First-principles data

hybrid DFT (HSE06) predicts that SnPb$_2$Hg$_2$Se$_5$ (space group I4/mmm) (at 4 GPa) has a theoretical energy band gap of 0.00 eV.